rev-vdW-DF2//r2SCAN+rVV10 run on adsorbate-free rutile-type SnO2(110), ligand transfer O* + MoF6 → O-MoF5* + F*, which hands F to a top Sn atom (originally bonded to 5 O), 1.29 nm^2 surface supercell (remark: not checked against measurements; a higher saddle may lie on the way; sensitive to the slab's thickness; the saddle may be that of another motion) finished: forward activation barrier starting from the adsorbed reactant = -0.01 eV, ETS − E_separated reactants = -1.14 eV, reverse barrier = 0.47 eV, overall barrier (largest rise from any state to a later one) = 0.00 eV
transition-state theory on RPBE//r2SCAN+rVV10 run on α-MoO3 (010), clean surface, ligand transfer O* + POCl3 → O-POCl2* + Cl*, which hands Cl to a top Mo atom (originally bonded to 6 O), 1.29 nm^2 surface supercell (remark: not checked against measurements; the slab may be too thin) finished: base-10 logarithm of the forward rate per unoccupied site in s⁻¹, from the gas at 1 Torr, 150 °C = -36.3, base-10 logarithm of the forward rate per unoccupied site in s⁻¹, from the gas at 1 Torr, 250 °C = -29.3, base-10 logarithm of the forward rate per unoccupied site in s⁻¹, from the gas at 1 Torr, 350 °C = -24.5
LC-ωPBE run on Ga DB backed by three As atoms near the In0.5Ga0.5As(110)/Al2O3 interface, 1.2 Å into the In0.5Ga0.5As from interface 1, the upper (110) face of In0.5Ga0.5As against Al2O3, total charge 0, reaction: Ga• + H2 → Ga-H + H (remark: one path at one site in one model; the released atom ends up bonded, not free; not checked against measurements) finished: energy of the initial state with respect to the neutral dangling bond plus free H2 = 0.22 eV, energy of the transition state with respect to the neutral dangling bond plus free H2 = 1.38 eV
a mean-field microkinetic model on optB88-vdW//rev-vdW-DF2 (worse than guessing on published processes) run on thermally activated atomic layer deposition of CoSi2 on the Si termination of CoSi2(111) by alternating exposure to Co[MeC(NiPr)2]2 and then SiH2I2, doses: 10 Pa for 2 s then 100 Pa for 10 s, with 5 s purges, iPr-amd: N,N'-diisopropylacetamidinate (remark: this model missed its lab check; growth from the precursor alone may be false; the precursor already loosens a ligand as it lands; the model has no sink for the precursor's carbon, so any that stays limits growth; saturation is unsure, as dense layers rebuild the surface; no growth of CoSi2, with solid C favoured; that may be false, as this functional puts deposition too far uphill) finished: net per-cycle Co growth at 100 °C = 0.00 atoms/nm², net per-cycle Si growth at 100 °C = 0.00 atoms/nm², net per-cycle Si growth at 200 °C = 0.030 atoms/nm²
PBEsol ΔSCF on r2SCAN+rVV10 geometries run on β-Si3N4 (0001) with surface densities of 6.0 nm⁻² for NH2 and 6.0 nm⁻² for NH, Hf atom (in a molecule with no bond to the surface; bonded to 4 N) of intact adsorbed Hf(NEt2)4, adsorbed at an areal density of 0.67/nm² (remark: not checked against measurements; less sure for a transition metal in a compound) finished: core-level Hf 4f7/2 binding-energy shift (relative to Hf bonded to 4 N in gaseous Hf(NEt2)4) = -0.60 eV
r2SCAN run on 4H-silicon carbide (P6_3mc), defect pair of a Sc dopant on a Si site and a B dopant on a C site, energetically preferred configuration in each charge state (remark: the pair may not be bound; not checked against measurements) finished: algebraically smallest eigenvalue of Pij, the elastic dipole tensor, in the -2 charge state with EF at the valence-band edge (positive if the crystal expands) = 17.2 eV, second-largest principal value of the elastic dipole tensor Pij at q = -2 with the Fermi level at the valence band edge (positive sign for expansion) = 22.4 eV, elastic dipole tensor, max. principal value (q = -2, EF at VBM, > 0 for expansion) = 22.4 eV
r2SCAN ΔSCF run on non-crystalline In–Ga–Zn oxide with [In]:[Ga]:[Zn] = 2:3:1, In atom (neighbours O at 2.09, 2.09, 2.11, 2.15, 2.23 and 2.61 Å; nearest metal Ga at 3.23 Å), defect-free quenched configuration #7 (remark: not checked against measurements; a learned potential made the glass) finished: EB(In 3d) − ⟨EB(In 3d, defect-free film)⟩ = -0.25 eV
PBEsol on HSE06 geometries run on amorphous HfO2 on amorphous In3GaZn2O8, O vacancy with added 2 H (charge +4; at the interface; nearest its centre are O at 1.6 Å, In at 1.7 Å and O at 2.3 Å) in a stack (remark: atoms' shifts narrowly missed their lab check; one small model of the interface; includes a wider rearrangement of the stack; the passivant doesn't stay bonded at the defect) finished: initial-state contribution to the defect-induced In 3d binding-energy shift of an atom 5.4 Å from the defect's center = 0.28 eV
HISS run on monoclinic hafnium oxide (P2_1/c), defect pair of an interstitial H atom and an O vacancy defect, O site in a shell of 3 Hf, mean radius 2.08 Å, charge states +2 and +1 with net moments of 1 μB and 0 μB respectively, the +1 state being metastable (remark: one charge is never the lowest (negative U); the pair isn't bound at some charges) finished: mass-weighted lattice relaxation ΔQ between the +2 and +1 charge states = 3.37 amu^½ Å, largest single-atom relaxation between charge states +2 and +1 = 0.16 Å
r2SCAN+rVV10 run on Ir(111), with a quarter layer of O in fcc hollows (2×2), after adsorbing 3.9 F per nm², 1.02 nm² cell (remark: this method missed its lab check on level shifts) finished: Φ = 7.16 eV, work function change relative to the unmodified surface = 1.39 eV
r2SCAN with semicore states run on In-Ga-O in the amorphous phase (In:Ga at. ratio 3:1), O atom (bonded to 2 In and 1 Ga at 1.96 to 2.13 Å), defect-free quenched configuration #8 (remark: such values missed their lab check; a learned potential made the glass) finished: ¹⁷O C_Q = 4.86 MHz
HSE06 on r2SCAN geometries run on amorphous In-Ga oxide (In:Ga = 1:5), O atom (bonded to 3 Ga; 3.70 Å from the defect) at interstitial H (charge -1; as H on metal; nearest metals Ga at 1.5 Å, In at 2.5 Å, Ga at 2.8 Å, Ga at 2.9 Å and Ga at 3.2 Å) (remark: such values missed their lab check; a learned potential made the glass; usually not the lowest form at this charge) finished: ¹⁷O C_Q = 5.64 MHz